GGA-PBE gives the (11-20) surface of gray antimony (Sb) (10.8 Å thick layer) (remark: doubtful) a DOS within ~0.2 eV of E_F of 0.152 states/eV per atom.

r²SCAN predicts that the half-Heusler TaFeSb(110) surface (6.2 Å thick layer) has a mean NN distance of 2.484 Å, a slab thickness between the outermost nuclei of 4.484 Å and a min. internuclear distance of 2.430 Å.

optB88-vdW predicts that the ordered Ba0.5Sr0.5O(110) surface in No. 123 (10.9 Å thick layer) has an ionization potential of 3.35 eV.

PBE+D3(BJ) predicts that a free-standing 2D crystal of Ta2PdS6 in No. 12 (2-layer slab) has an energy of cleavage of 0.55 J m-2.